Computed values

Formula, Symmetry, System, Theory, Result
GeAsSe, -, "sheet, uniaxially strained in-plane by +2%, normal to a shortest lattice vector", GGA-PBE, in-plane lateral strain -1.168 %
Pd₂In, P6₃/mmc, -, revPBE, "near-Fermi-level density of states (DOS, window half-width ≈ 0.2 eV) 0.360 states/eV per atom"
InGaNSb, R3m, -, optB88-vdW, incompressibility 61 GPa
Bi₈Se₃P, P3m1, -, LDA, E_form -0.08 eV/atom
AlB₅N₃P₃, P3m1, -, rev-vdW-DF2, E_form 0.11 eV/atom
Ca2FeVO6, C2/m, -, PBE+U, volume 11.3 A^3/atom
Ba₂NdPaO₆, Fm-3m, -, MACE-MPA-0 (machine-learned potential), E_form -3.40 eV/atom
ordered SnSe₀.₂₅Te₀.₇₅, P4/mmm, "biaxial ε∥ = -3%, (001) plane", GGA-PBE, volume 30.2 A^3/atom
chromium tantalate (CrTaO₄), Cmmm, -, GGA-PBE, maximum site-projected spin moment 2.784 μB
Ga₅AlP₃As₃, Pm, "(010)-plane biaxial strain: +3.6%, cell clamped out of plane", GGA-PBE, strain energy per atom 27.56 meV/atom; ⟨σ∥⟩ (tension positive) 5.248 GPa
AgAl, P-6m2, "biaxial ε∥ = -0.8%, (0001) plane", LDA, calculated band gap 0.00 eV
In₃GaAl₂N₆, Cm, "-3% [100] uniaxial strain, lateral dimensions fixed", PET-OMat-S (machine-learned potential), strain energy per atom 9.599 meV/atom; uniaxial tensile stress (negative in compression) -7.702 GPa